First-principles data

Q: What does BLYP+D3 give for rhombohedral Ag2Cl6LiP (R3) (remark: doubtful: it includes the strain energy of another functional's geometry)?
A: The formation energy is -1.00 eV atom⁻¹.

Q: What does PET-OMat-S (machine-learned potential) give for rhombohedral Al3In4Sb7 (R3m) (R3m atomic arrangement with 14% mixed pairs)?
A: The formation energy is -0.11 eV atom⁻¹.

Task: estimate the DFT-PBEsol result for hexagonal AsC2Hf4S (P-6m2).
Answer: density of electronic states g(E) within roughly 0.2 eV on either side of the Fermi level 0.327 states/eV per atom

Task: estimate the DFT-HSE06 result for Au2InBi (P4/mmm) (-0.75% uniaxial strain along [100]) (remark: doubtful: the k-mesh, or the interpolation on it, may be too coarse).
Answer: volume per atom 24.7 A^3/atom